DFT results

HSE06@PBE gives Cs3KLi2La2Cl12 [P-4m2] (remark: doubtful: the result may have an error that comes from the set-up or the analysis) a calculated VBM–CBM gap of 8.26 eV.
DFT (r2SCAN) gives Pb2HfZrO6 [Imm2] an enthalpy of formation of -2.81 eV per atom.
SevenNet-0 (machine-learned potential) gives La8O8TeSSe2 [C2/m] a VRH shear modulus G of 38.11 GPa, a Young's modulus (Voigt–Reuss–Hill average) of 98.51 GPa, a highest Gamma-point phonon wavenumber of the calculated cell of 408.8 cm^-1, an excess enthalpy over a mechanical mixture of P2/m La$_{4}$O$_{4}$SSe and P2/m La$_{4}$O$_{4}$TeSe of 10.27 meV atom⁻¹, a Poisson's ratio (Hill) of 0.292 and a longitudinal acoustic velocity (polycrystalline average) of 4.615 km s⁻¹.
DFT (PBE) gives an As-on-C substitution (3-fold site) in TiAl$_{3}$C$_{3}$ [P6$_{3}$/mmc] (1 in 18) a substitution energy E$_{sub}$ of 0.80 eV.
DFT (PBEsol) predicts that Zr$_{4}$CrN$_{5}$ (010) [Immm] (4.5 Å film) (remark: doubtful) has a spin polarisation of the electronic states near the Fermi level of -10.87 %.
DFT (PBEsol) predicts that chalcopyrite silver aluminum selenide has a length of lattice vector a of 5.908 Å and a unit-cell parameter c of 11.04 Å. As measured, it has a = 5.968, c = 10.77 Å (chalcopyrite, 298 K).
PBE+D4 predicts that a sheet of BiSbS2I2 [Pmn21] (1 layer) has a calculated VBM–CBM gap of 1.62 eV.
DFT (PBE) gives Ga$_{2}$S$_{2}$Se (100) [Imm2] (7.5 Å film) an E$_{vac}$ − E$_{CBM}$ of 3.94 eV.
DFT (PBEsol) gives the (001) surface plane of rutile (titanium dioxide) (7.4 Å film) a ⟨d$_{NN}$⟩ of 1.864 Å, a slab thickness d between the centres of the outermost atoms of 5.897 Å and a shortest nearest-neighbor distance of 1.799 Å.
DFT (PBE) predicts that CuZn$_{2}$GaS$_{4}$ [I$\bar{4}$2m] has a calculated largest energy gap near the Fermi level of 1.319 eV and a calculated energy separation between the highest filled and lowest empty states of 1.319 eV.
DFT (PBE) predicts that Cd$_{3}$Hg$_{2}$S$_{3}$Se$_{2}$ (11$\bar{2}$0) [R3m] (4.3 Å film) has an E$_{vac}$ − E$_{VBM}$ of 5.70 eV.
PET-OMAD-S (machine-learned potential) predicts that Zr$_{4}$C$_{3}$N [Pm$\bar{3}$m] has a VRH shear modulus G of 153.7 GPa, a Young's modulus (Voigt–Reuss–Hill average) of 374.4 GPa and an excess enthalpy over a mechanical mixture of Fm$\bar{3}$m ZrN and Fm$\bar{3}$m ZrC of -52.70 meV atom⁻¹.
DFT (r2SCAN) predicts that NiP$_{2}$O$_{6}$ (nickel metaphosphate) [P$\bar{3}$1m] (remark: not the ground state) has a maximum local spin moment of 1.732 Bohr magnetons.
HSE06@PBE predicts that ordered Ge$_{0.5}$Si$_{0.5}$O$_{2}$ [I4$_{1}$md] has a calculated VBM–CBM gap of 4.59 eV.
PBEsol+D3(BJ) gives Mg$_{2}$ZnO$_{3}$ (010) [Immm] (4.3 Å film) an E$_{vac}$ − E$_{CBM}$ of 2.48 eV.
DFT (PBEsol) gives WN (tungsten mononitride) [P6$_{3}$mc] an enthalpy of formation of -0.23 eV per atom. Measurements on WN (phase not stated) find a formation enthalpy of -24 kJ/mol.
r2SCAN+D3(BJ) predicts that a sheet of HfSnSe$_{2}$Te$_{2}$ [Pm] (2 layers) (remark: doubtful) has a vacuum work function of 5.52 eV.
revPBE gives alpha-tin monosulfide (010) [Pnma] (4.0 Å film) (remark: doubtful: it includes the strain energy of another functional's geometry) a surface energy γ of 0.14 J m⁻².
DFT (PBEsol) predicts that ordered ZnS$_{0.6}$Se$_{0.4}$ [R3m] has a length of lattice vector a of 3.865 Å, a unit-cell parameter c of 47.49 Å, a density of 4.711 g/cm^3, a ⟨d$_{NN}$⟩ of 2.350 Å and a shortest nearest-neighbor distance of 2.315 Å.
DFT (r2SCAN) gives ordered Hg$_{0.25}$Zn$_{0.75}$Te [Cm] a calculated VBM–CBM gap of 1.02 eV.
PBE0@PBE gives the (11-20) surface of SrMg2N2 [P-3m1] (3.6 Å film) a calculated VBM–CBM gap of 2.12 eV.
MACE-MPA-0 (machine-learned potential) predicts that an O-on-N substitution (site 6 of 8) in ordered Ge$_{0.5}$Si$_{2.5}$N$_{4}$ [Pm] (1 in 24) has a substitution energy E$_{sub}$ of -1.88 eV.
hybrid DFT (HSE06) gives rock-salt potassium fluoride (001) (21.3 Å film) an E$_{vac}$ − E$_{VBM}$ of 7.56 eV. When KF (Fm-3m) is measured, the ionisation energy is 10.44 eV (photoelectric threshold).
MACE-MPA-0 (machine-learned potential) gives BaZrGe$_{2}$ [Pmn2$_{1}$] a VRH shear modulus G of 35.16 GPa and a Young's modulus (Voigt–Reuss–Hill average) of 88.14 GPa.
SCAN predicts that MoIr (11$\bar{2}$0) [P$\bar{6}$m2] (5.5 Å film) has a calculated VBM–CBM gap of 0.00 eV. As measured, bulk MoIr (Pmma) has a band gap of 0 eV (a metal, no gap).
DFT (r2SCAN) gives the (100) surface of CsAuO [Cmcm] (5.8 Å film) a calculated minimum direct band gap of 1.866 eV.
SCAN gives AlGa$_{2}$B$_{3}$N$_{6}$ (010) [Cm] (8.6 Å film) (remark: doubtful: the cells may differ in a second way, such as a distortion that only some of them made, so their differences needn't come from the stated change) an E$_{vac}$ − E$_{VBM}$ of 5.50 eV.
DFT (PBE) predicts that a Mg-on-Ti substitution (site 2 of 3) in Ti$_{4}$Mo$_{4}$C$_{5}$ [Cm] (1 in 8) has an electronic density of states near the Fermi level (within about 0.4 eV) of 0.535 states/eV per atom.
PBE+U gives the (100) surface of CoF2 [P42/mnm] (4.6 Å film) (remark: doubtful: it includes the strain energy of another functional's geometry) a surface energy γ of 1.50 J m⁻².
DFT (r2SCAN) predicts that delafossite CuRhO$_{2}$ (11$\bar{2}$0) [R$\bar{3}$m] (7.7 Å film) has an E$_{vac}$ − E$_{VBM}$ of 4.69 eV.
SevenNet-l3i5+D3(BJ) (machine-learned potential) gives the neutral F interstitial in InAs (indium arsenide) (32-atom cell, As-rich) a formation enthalpy of -2.80 eV.
DFT (PBEsol) gives YMnSi (100) [P4/nmm] (3.9 Å film) (remark: doubtful) an electronic density of states near the Fermi level (within about 0.2 eV) of 0.544 states/eV per atom and a spin polarisation of the electronic states near the Fermi level of -29.44 %.